{"formula": "a-SiO2 with 4.1 OH/nm²", "case": "etch step (*O)3SiF + HF(g) → (*O)2SiF2 + *OH (HF breaking the Si-O back bond, with a neighbouring group of the surface as the proton's relay), four-coordinate silicon site, initial bond distances 1.59 Å to fluorine and 1.60, 1.63 and 1.63 Å to oxygen, 1.45 nm² cell", "xc": "rev-vdW-DF2//r2SCAN+rVV10", "remark": "not checked against measurements; one patch of a glass that a learned potential made; one site of one small amorphous model; the reference surface relaxed to a lower form; the surface is metastable, as it has a lower form", "adsorption energy before reaction (negative if bound) [eV]": -0.59, "reaction energy (from the separated reactants to the product) [eV]": -1.38, "reaction energy (from the separated reactants to the product, at the best site found) [eV]": -1.53}